Computed values

With DFT (PBEsol), we obtain for a (010) film of In5Ge (about 8 Å thick, with Ga for the outermost In) a nearest-neighbor distance averaged over all atoms of 2.965 Å, a thickness between the outermost atoms of 4.903 Å and a substituent–host nearest-neighbor distance in the film of 2.947 Å.
Calculations on a (100) slab of chromium diarsenide (CrAs$_2$) [C2/m] (thickness t = 15.3 Å) with r2SCAN meta-GGA (remark: doubtful: it includes the strain energy of another functional's geometry) yield a surface energy per unit area of 0.6 J/m2.